* orthorhombic Al$_3$PtNb$_2$ [Cmmm], (001) biaxial strain, ε = +2%: AM05 near-Fermi-level density of states (DOS, window half-width ≈ 0.2 eV) 0.442 states/eV per atom
* orthorhombic Ga$_3$AlCo$_4$Y$_2$ [Amm2], cell parameters taken from Y$_2$Rh$_4$AlGa$_3$: DFT (PBEsol) (remark: without LO-TO splitting) ω$_{max}$(Γ) 331 1/cm